Calculated properties

Q: What does DFT-LDA give for monoclinic Ga2AlAs2Sb in Cm?
A: The ΔH_f is -0.28 eV/atom.

Task: estimate the GGA-PBE result for orthorhombic Pr3Co4Al4 in Cmcm.
Answer: ΔH_f -0.23 eV/atom